First-principles data

| Compound | Symmetry | Method | Remark | E_onset (direct absorption, α = 1/μm) [eV] | Calculated onset–gap separation (E_onset − E_gap) [eV] | E_onset (direct absorption, α = 10/μm) [eV] | Direct contribution to the absorption coefficient at 589 nm [per μm] | Ideal solar cell efficiency for a 0.5 μm thick absorber with direct absorption only [%] |
|---|---|---|---|---|---|---|---|---|
| C11H14N2OS | P-1 | r2SCAN+rVV10 shifted to the HSE06 gap | - | 4.16 | 0.04 | 4.60 | 0.00 | 0.0 |
| RbMg2In2Cl7 | C2/m | r2SCAN+rVV10 shifted to the HSE06 gap | - | 4.32 | 0.08 | 4.38 | 0.00 | 0.0 |
| GaP2O6F | C2/c | r2SCAN shifted to the HSE06 gap | - | 7.66 | 0.75 | 8.25 | 0.00 | 0.0 |
| C6H2O2Br4 | P2_1/c | r2SCAN+rVV10 shifted to the HSE06 gap | - | 4.22 | 0.57 | 4.38 | 0.00 | 0.0 |
| C8H19NO8 | P-1 | r2SCAN+rVV10 shifted to the HSE06 gap | - | 6.55 | 0.01 | 6.71 | 0.00 | 0.0 |
| KMgCrF6 | P-31c | r2SCAN+U shifted to the HSE06 gap | - | 6.05 | 0.04 | 8.57 | 0.00 | 0.0 |
| KCdRhF6 | Imma | r2SCAN shifted to the HSE06 gap | - | 3.65 | 0.21 | 3.97 | 0.00 | 0.7 |
| MnZrF6 | C2/m | r2SCAN+U+rVV10 shifted to the HSE06 gap | - | 5.70 | 0.22 | 7.31 | 0.00 | 0.0 |
| Tl2WOF5 | I4mm | r2SCAN+U+rVV10 shifted to the HSE06 gap | - | 4.93 | 2.10 | 5.15 | 0.00 | 0.7 |
| C13H7F4N | Pc | r2SCAN+rVV10 shifted to the HSE06 gap | - | 3.15 | 0.06 | 3.17 | 0.00 | 3.1 |
| GdTm(PO4)2 | I-4m2 | r2SCAN shifted to the HSE06 gap | 4f levels left out | 7.97 | 0.10 | 9.44 | 0.00 | 0.0 |
| RbAg2Be2F7 | R32 | r2SCAN shifted to the HSE06 gap | - | 4.97 | 0.67 | 6.20 | 0.00 | 0.0 |
| Zr2ON2 | Cm | r2SCAN shifted to the HSE06 gap | - | 2.98 | 0.30 | 3.60 | 0.00 | 4.3 |
| K3Tl3MnBr8 | R-3m | r2SCAN+U+rVV10 shifted to the HSE06 gap | - | 4.45 | 0.15 | 4.77 | 0.00 | 0.0 |
| C11H12F6 | P-1 | r2SCAN+rVV10 shifted to the HSE06 gap | - | 4.89 | 0.14 | 4.89 | 0.00 | 0.0 |
| K3PH6 | Cmc2_1 | r2SCAN shifted to the HSE06 gap | - | 4.03 | 0.32 | 4.48 | 0.00 | 0.0 |